DFT results

crystal; space group; method; remark; bulk modulus K [GPa]
Ag3GeS4; I-42m; MACE-MPA-0 (machine-learned potential); -; 48
Cs3NbO2S2; Imm2; PET-OMat-S (machine-learned potential); -; 11
MgB2SiN4; I-42m; DFT (PBEsol); -; 262
KAgTe; P6_3/mmc; SevenNet-l3i5 (machine-learned potential); -; 22
Ga4AlAs5; I-4m2; DFT (PBEsol); -; 70
W2IrPt; P4/mmm; DFT-LDA; -; 365
Sr2PdSe; R-3m; DFT (PBEsol); -; 42
HfZrRu2As2; P-4m2; PET-OMAD-S (machine-learned potential); -; 158
CaAg2Zn2; I4/mmm; SevenNet-l3i5 (machine-learned potential); -; 61
TaNbN; P4/nmm; MACE-MPA-0 (machine-learned potential); -; 305
Cu2InGaW4O16; C2; DFT (PBEsol); -; 148
ZrTi3Ag2Cu2; I4mm; PET-OMat-S (machine-learned potential); -; 112
Ru2CuAl3; Cmmm; DFT (PBEsol); -; 188
MoAu6Zn; P4/mmm; HSE06 hybrid DFT; -; 137
Ta3PtB4; Pmmm; PET-OMat-S (machine-learned potential); -; 266
BaLu3; P4/mmm; BEEF-vdW; -; 28
CdZn2Te3; P31m; DFT (PBEsol); -; 46
MgSc2Ag; Fm-3m; DFT (PBEsol); -; 69
MgZnSe2; Cm; HISS; -; 59
Sr2CN2O; R-3m; MACE-MPA-0 (machine-learned potential); -; 67
Nb2CrMo3; R-3m; HSE06 hybrid DFT; -; 245
Sc2InAl3N6; P-3m1; PET-OMAD-S+D3(BJ) (machine-learned potential); -; 230
Zr2Co2Sn; Cmmm; MACE-MPA-0 (machine-learned potential); -; 108
RuRh4Al5; P4/mmm; MACE-MPA-0 (machine-learned potential); -; 203
La6N2O2SeS3; Cm; SevenNet-0 (machine-learned potential); -; 61
YScSi; P4/nmm; MACE-MPA-0 (machine-learned potential); -; 68
TaNbNi; Ima2; HISS; -; 232
Zr2NiZn; P4/mmm; SevenNet-0 (machine-learned potential); -; 131
Mn2FeIn; F-43m; DFT (PBEsol); not the ground state; 159
RhCu2In; P4/mmm; DFT (PBEsol); -; 166
LiBiH6; P312; HSE06 hybrid DFT; -; 17
CuHg2InSe4; I-4; DFT (PBEsol); -; 57